Calculated properties

r2SCAN predicts that MnCuP [Pnma, No. 62] has a compression modulus of 101 GPa.
r2SCAN+U predicts that MnScTiO5 [P21, No. 4] has a largest atom-resolved magnetic moment of 3.29 μ_B, a magnetic polarization J of 0.00 T and an energy of the lowest non-ferromagnetic order relative to the ferromagnetic state of -3 meV per magnetic atom.
r2SCAN predicts that C15 LaRu2 [Fd-3m, No. 227] has a ρ_calc of 10.01 g/cm^3, an atomisation energy per atom of 5.61 eV/atom and a total density of states (TDOS) at EF of 0.963 per eV per atom.
r2SCAN+rVV10 predicts that Cr2SiOSe4 [R3m, No. 160] has a ρ_calc of 4.60 g/cm^3, an E_compound − E_competing phases of 58 meV per atom and an atomisation energy per atom of 4.38 eV/atom.
r2SCAN predicts that Ti4Fe4Rh3Sn4 [P-43m] has a formation energy from the elements of -0.4 eV/atom.
r2SCAN predicts that Ca3YFe4Sn12 [Pm-3n, No. 223] has a compression modulus of 60 GPa.
HSE06 predicts that AgCd2(PO4)2 [I4cm, No. 108] has a theoretical band gap Eg of 2.0 eV.
r2SCAN+DMFT at 600 K with a fixed double counting predicts that MnFe2Ge2 [Pmma, No. 51] has a proportion of states on the magnetic ions at the poorer edge of the DMFT band gap, defined as 0 if the gap is absent or set by a broad band of 0.00 % and a mean persistent Mn moment (DMFT) of 2.99 μ_B.
G0W0 from r2SCAN predicts that Cs2Au2Hg [I4/mmm, No. 139] (start: r²SCAN) has a minimum direct G0W0 band gap (r2SCAN starting point) of 1.81 eV and an energy of the minimum direct gap above Eg in r²SCAN-based G₀W₀ of 0.06 eV.
r2SCAN gives FeIr3 [I-43m, No. 217] an average volume per atom of 14 Å3/atom.
r2SCAN gives ZrTi2Ni3As [P4/nmm, No. 129] an average volume per atom of 14 Å3/atom.
r2SCAN predicts that WCu3 [P21, No. 4] has an average volume per atom of 13 Å3/atom.
r2SCAN predicts that MgBe2(CN2)3 [P-3c1] has an average volume per atom of 11 Å3/atom.
r2SCAN predicts that TaW [Fd-3m, No. 227] has a magnetic moment of 0.0 μB per atom.
r2SCAN predicts that La2MgIn [Fm-3m] has a magnetic moment of 0.0 μB per atom.
r2SCAN gives L21 Co2MnSb(210) a vacuum work function of 4.1 eV.